{"formula": "Ni₆Co₈AlRu", "sg": "I4/mmm", "xc": "PET-OMat-S (machine-learned potential)", "bulk modulus K [GPa]": 175}
{"formula": "In₃Ga₃SSe₅", "sg": "Cm", "xc": "SevenNet-l3i5+D3(BJ) (machine-learned potential)", "bulk modulus K [GPa]": 27}
{"formula": "CoPdPt₂Cu₁₀", "sg": "Pm", "xc": "MACE-MPA-0 (machine-learned potential)", "bulk modulus K [GPa]": 156}
{"formula": "TaNb6Co6", "sg": "R-3m", "xc": "DFT (r2SCAN)", "bulk modulus K [GPa]": 227}
{"formula": "Ta₄TiTl₃", "sg": "Cmmm", "xc": "PET-OMat-S (machine-learned potential)", "bulk modulus K [GPa]": 136}
{"formula": "LaSc₂Ni", "sg": "P4/mmm", "xc": "DFT (PBEsol)", "bulk modulus K [GPa]": 60}
{"formula": "ordered SrSnZn₀.₅Cd₀.₅Sb₂", "sg": "Cm", "xc": "PET-OMat-S (machine-learned potential)", "bulk modulus K [GPa]": 34}
{"formula": "Lu₃TeSe₂H₃", "sg": "R32", "xc": "DFT (PBEsol)", "bulk modulus K [GPa]": 88}